c-Si, nearest-neighbor Bi(Si)–C(Si) pair, charge 0, C3v symmetry / r²SCAN / mean C–Si distance over 3 neighbors of the defect C atom in a 64-site cell with one k-point: 1.944 Å / net spin magnetic moment: 1 μB